Simulation summary

Calculations on kosnarite (KZr2(PO4)3) with r²SCAN yield a Pugh's ratio B/G of 2.52, a longitudinal elastic wave velocity (v_l) of 7.73 km s⁻¹, a shear wave velocity of 3.94 km s⁻¹, an average sound velocity of 4.42 km s⁻¹, a Debye temp. of 535 K and a κ_L,min of 1.4 W/(m K). Calculations on the rubidium platinum sulfide RbPt2S3 in P-3m1 with r2SCAN+rVV10 shifted to the HSE06 gap yield a calculated blueshift of the absorption onset from the bandgap of 0.07 eV, an E_onset (direct absorption, α = 10/μm) of 2.50 eV, an α at 589 nm (direct transitions only) of 0.00 per μm and a photovoltaic efficiency limit of a 0.5 μm film from direct optical transitions of 15.3 %. With r²SCAN, we obtain for CsNaAc2O4 in Cmcm a mean atoms-in-molecules (AIM) basin volume for Cs of 35.9 Å^3, a mean atoms-in-molecules (AIM) basin volume for Na of 7.9 Å^3, a mean atoms-in-molecules (AIM) basin volume for Ac of 23.6 Å^3 and a mean atoms-in-molecules (AIM) basin volume for O of 18.3 Å^3. With r2SCAN + SOC, we obtain for C7H5O2Cl in P21 a hole-band spin splitting of 1 meV and a spin splitting Δ_CB of 0.00 meV. Calculations on RbLu(SeO3)2 in P6_3mc with r²SCAN yield a V_zz at the Rb nucleus of 2.40 ×10²¹ V/m², an EFG asymmetry (Rb) of 0.00, a magnitude of C_Q(Rb) of 7.76 MHz, a highest Rb NQR frequency of 3.88 MHz, a V_zz at the Lu nucleus of 8.43 ×10²¹ V/m² and an EFG asymmetry (Lu) of 0.00. With r2SCAN+rVV10, we obtain for the titanium telluride Ti2Te3 in R-3c a site-projected magnetic moment of Ti of 0.95 μB and a site-projected magnetic moment of Te of -0.10 μB. With HSE06, we obtain for the potassium dysprosium bismuth sulfide K2DyBiS4 in P2/m (remark: 4f levels left out) a calculated electronic band gap of 2.85 eV. With r²SCAN, we obtain for the europium dysprosium sulfide EuDy2S4 in Pnma (remark: 4f levels left out; 4f moments left out) a linear pressure coefficient of E_g of -25.9 meV/GPa, a calculated hydrostatic deformation potential of the gap (dE_g/dlnV) of 1.52 eV, a calculated hydrostatic deformation potential of the lowest direct gap (dE/d ln V) of 1.52 eV, a d ln μ/d ln V of the magnetic moment μ of 0.04 and a bulk modulus (K) of 58.6 GPa. With r²SCAN, we obtain for the ytterbium copper antimonide YbCuSb in P6_3/mmc a calculated electronic band gap of 0.00 eV. With r2SCAN+rVV10, we obtain for Sr2CaAl2As4 in C2/m a modulus of rigidity of 29.6 GPa, an elastic modulus of 74.1 GPa, a Poisson ratio of 0.25, a mass density of 4.21 g/cm3, a bulk modulus (K) of 49.3 GPa and a universal anisotropy factor A_U of 0.50. Calculations on KIn2Sn2Cl7 in Imm2 with r2SCAN+rVV10 yield a ΔE_f of -1.26 eV/atom. Calculations on Rb3AgHg2Cl8 in P-3m1 with r2SCAN+rVV10 shifted to the HSE06 gap yield a real part of the refractive index at 589 nm with the electric field perpendicular to c of 1.89 and a refractive index n_c at 589 nm of 1.94. With r2SCAN+rVV10, we obtain for C28H32Br2CuN8O2 in P-1 a magnetization of 0.016 T. Calculations on the vanadium chromium boride VCr2B6 in P6/mmm with r²SCAN yield a R(450 nm) of 44 %, a R(550 nm) of 57 %, a R(633 nm) of 59 % and a R(650 nm) of 60 %. With r²SCAN, we obtain for MgIrAgZn intermetallic in F-43m a DOS at E_F of 0.32 per eV per atom. With r2SCAN+rVV10, we obtain for C14H15ClN2O in P-1 a VB1–VB2 splitting of 0.02 eV.